Computed values

Crystal & Space group & Case & Functional & Magnetization M [μ_B/atom] \\
\hline
OsTlBr$_6$ (osmium thallium bromide) & R-3m, no. 166 & +0.75% [11-20] uniaxial strain & r2SCAN & 0.00 \\